Simulation summary

[r2SCAN] Hf2AlSi2 [No. 127]: crystal density = 8.80 g cm⁻³, energy above the convex hull of competing phases = 115 meV per atom, cohesive energy = 5.70 eV per atom, density of states at the Fermi level = 0.62 per eV per atom
[r2SCAN] ordered Zr0.4Ti0.6GeO3 [No. 25]: crystal density = 4.71 g cm⁻³, energy above the convex hull of competing phases = 313 meV per atom, cohesive energy = 5.84 eV per atom
[r2SCAN] ZrZnGa2 [No. 123]: crystal density = 7.44 g cm⁻³, energy above the convex hull of competing phases = -12 meV per atom, cohesive energy = 3.74 eV per atom, density of states at the Fermi level = 0.22 per eV per atom
[r²SCAN+rVV10] 1T-TiS2: crystal density = 3.21 g cm⁻³, energy above the convex hull of competing phases = -28 meV per atom, cohesive energy = 5.20 eV per atom [expt.: density = 3.28 g/cm³, cohesive energy = 4.94 eV per atom (heats of formation)]
[revTPSS] Co2GaGe2 [No. 164]: crystal density = 8.32 g cm⁻³, density of states at the Fermi level = 0.30 per eV per atom
[r²SCAN+rVV10] B20 RhSn, spin-restricted: crystal density = 10.84 g cm⁻³, cohesive energy = 5.10 eV per atom, density of states at the Fermi level = 0.214 per eV per atom
[r²SCAN+U] RbCrUO6 [No. 14]: crystal density = 5.33 g cm⁻³, energy above the convex hull of competing phases = -35 meV per atom
[r²SCAN+rVV10] SmCr4Al8 [No. 139]: crystal density = 4.50 g cm⁻³, energy above the convex hull of competing phases = 0 meV per atom, density of states at the Fermi level = 0.27 per eV per atom
[r2SCAN] LaAlGe2O7 [P21/c]: crystal density = 5.12 g cm⁻³, energy above the convex hull of competing phases = 2 meV per atom, cohesive energy = 5.86 eV per atom
[r2SCAN] Y8N7 [No. 225]: crystal density = 5.69 g cm⁻³, energy above the convex hull of competing phases = 20 meV per atom, cohesive energy = 6.25 eV per atom, density of states at the Fermi level = 0.16 per eV per atom
[r2SCAN] Mg3Ag6Zn [P21/m]: crystal density = 7.53 g cm⁻³, energy above the convex hull of competing phases = 15 meV per atom, cohesive energy = 2.52 eV per atom, density of states at the Fermi level = 0.27 per eV per atom
[r2SCAN] Ti2Co3Sn2 [No. 160]: crystal density = 7.98 g cm⁻³, energy above the convex hull of competing phases = 23 meV per atom, cohesive energy = 4.64 eV per atom, density of states at the Fermi level = 0.67 per eV per atom